| Crystal | System | Theory | Zero-point correction to the activation barrier (from the adsorbed state) [eV] | Zero-point correction to the transition-state energy (relative to the separated reactants) [eV] | Zero-point correction to the adsorption energy before reaction [eV] | Zero-point correction to the reaction energy (from the separated reactants to the separated products) [eV] |
|---|---|---|---|---|---|---|
| H/Si(001)-(2×1) with ε∥ = −3.0% | reaction Ge2H6(g) + H* → GeH3* + GeH4(g) (exchange with a surface group; the two bonds swap partners) at a surface Si atom, 2.22 nm² cell | r2SCAN+rVV10 | -0.09 | -0.06 | 0.03 | -0.02 |
| α-cristobalite SiO₂(101) with single silanols (one OH per surface Si) at 4.9 per nm² | reaction O-H* + AlCl3 → O-AlCl2* + HCl (first ligand exchange), 1.63 nm² cell | r2SCAN+rVV10 | -0.01 | 0.04 | 0.04 | -0.08 |